{"formula": "AgZnInSe3", "sg": "Cm", "case": "interstitial H", "xc": "the study of a defect in DD-RSH-CAM (with r2SCAN+rVV10's lattice and size correction)", "formation energy of interstitial H⁺ at the valence-band top, from H2 gas, by DD-RSH-CAM [eV]": 0.50}